DFT results

When the ligand transfer F* + Htfac → tfac* + HF (tfac = trifluoroacetylacetonate), which hands tfac to a top Si atom (originally bonded to 3 O and 1 F) on α-cristobalite SiO2(101) with 4.9 F per nm² (1.63 nm² cell) is calculated with ωB97M-V//r²SCAN+rVV10 (remark: r2SCAN+rVV10 missed its lab check on barriers; the product has a lower form), the largest cumulative energy rise from any state to a later one on the reaction and desorption pathway is 1.36 eV.